Calculated properties

aqueous cleavage of the Si-Si bond of SiF-Si at a corner of a ten-atom cage cut from silicon and capped with H, as on a (111) face (a cluster model of silicon) by water (helped by NH3), explicit solvation by 3 further H2O, 1 mol dm⁻³ etchant, by an associative mechanism / ωB97M-V/SMD//B3LYP-D4 (remark: this method missed its lab check; no saddle was found, so a constrained structure stands in for it) / electronic energy of the second transition state relative to the separated reactants (Si-Si breaks): -24.8 kJ/mol
cubic rocksalt (B1) AlN with beryllium and silicon substituting 25% and 25% of the cations, respectively, unstressed, disorder represented by a single Al24Be12Si12N48 quasirandom cell / DFT (LDA) (remark: not checked against measurements) / lattice constant a: 3.928 Å
baddeleyite-type HfO2, Te_O center, charge +1, spin 1/2, on the O site with 3 Hf at a mean 2.08 Å, about C1 symmetry, nucleus: Hf with 6 O at 2.02 to 2.26 Å and 1 Te at 2.93 Å, 2.93 Å from the atom with the most spin / r²SCAN on HSE06 geometries (remark: this charge is never the stable one; the isotropic part lacks core polarization) / isotropic ¹⁷⁷Hf hyperfine coupling a: 11.9 MHz / axial ¹⁷⁷Hf hyperfine coupling b (A∥ = a + 2b): 1.68 MHz
reaction TiCpCl3* → TiCl3* + (Cp)* on Al-terminated γ-TiAl(110) precovered with 6.6 H per nm², periodic surface cell of 1.37 square nanometres / rev-vdW-DF2 (remark: counts from the reactant's rearranged layer; the top may be too high, as its layer is in a higher form than the reactant's; DFT didn't follow the whole path) / Ti-C distance in the transition state (breaking bond): 3.30 Å / magnitude of the transition state's imaginary frequency (rigid slab): 51 cm-1 / net Bader charge on the adsorbate in the transition state: -1.76 e / zero-point correction to the forward barrier: -0.08 eV